Simulation summary

cesium mercury uranium chloride Cs2HgUCl6 in P2_1/m; r2SCAN+rVV10; band centre from the valence band top (filled shells, U 5f): -0.96 eV; electrons per atom (filled shells, Cl 3p): 5.4; band centre from the valence band top (filled shells, Cl 3p): -3.27 eV
silver gallium germanium sulfide (AgGaGeS4) in P1; DFT-r2SCAN; band centre from the valence band top (filled shells, Ge 4s): -10.33 eV; electrons per atom (filled shells, Ge 4p): 2.2; electrons per atom (filled shells, S 3p): 4.6; band centre from the valence band top (filled shells, S 3p): -2.88 eV
rubidium bismuth cobalt chloride RbBiCo2Cl8 in R-3; r2SCAN+U+rVV10; band centre from the valence band top (filled shells, Co 3d): -3.02 eV; electrons per atom (filled shells, Cl 3p): 5.6; band centre from the valence band top (filled shells, Cl 3p): -2.07 eV
KSbH2Br8 in P-1; r2SCAN+rVV10; band centre from the valence band top (filled shells, H 1s): -4.82 eV; electrons per atom (filled shells, Br 4p): 5.3; band centre from the valence band top (filled shells, Br 4p): -1.42 eV
rubidium indium antimonide Rb3InSb2 in Ibam; r2SCAN+rVV10; band centre from the valence band top (filled shells, Sb 5s): -8.06 eV; electrons per atom (filled shells, Sb 5p): 4.2; band centre from the valence band top (filled shells, Sb 5p): -1.01 eV
strontium scandium indium telluride Sr2ScInTe5 in Cmc2_1; r2SCAN+rVV10; band centre from the valence band top (filled shells, Te 5s): -10.46 eV; electrons per atom (filled shells, Te 5p): 4.9; band centre from the valence band top (filled shells, Te 5p): -1.98 eV
lanthanum manganese indium telluride LaMnInTe3 in Cmcm; r2SCAN+rVV10; band centre from the valence band top (filled shells, In 5s): -3.27 eV; electrons per atom (filled shells, In 5p): 1.1; electrons per atom (filled shells, Te 5s): 1.7; band centre from the valence band top (filled shells, Te 5s): -10.65 eV; electrons per atom (filled shells, Te 5p): 4.6; band centre from the valence band top (filled shells, Te 5p): -2.17 eV
Pa2I8Cl in C2/m; r2SCAN+rVV10; band centre from the valence band top (filled shells, Cl 3p): -4.79 eV
Ag2SiAs2 in I-42d; DFT-r2SCAN; band centre from the valence band top (filled shells, As 4p): -3.66 eV
Tl2TcBr4Cl2 in C2/m; r2SCAN+rVV10; band centre from the valence band top (filled shells, Br 4p): -1.85 eV; electrons per atom (filled shells, Cl 3p): 5.4; band centre from the valence band top (filled shells, Cl 3p): -2.32 eV
Ba2LaInTe4 in P2/m; r2SCAN+rVV10; band centre from the valence band top (filled shells, In 5s): -3.29 eV; electrons per atom (filled shells, In 5p): 1.2; electrons per atom (filled shells, Te 5s): 1.8; band centre from the valence band top (filled shells, Te 5s): -10.86 eV; electrons per atom (filled shells, Te 5p): 4.9; band centre from the valence band top (filled shells, Te 5p): -2.49 eV
cesium strontium actinium bromide CsSrAcBr6 in P-31c; r2SCAN+rVV10; band centre from the valence band top (filled shells, Br 4p): -0.69 eV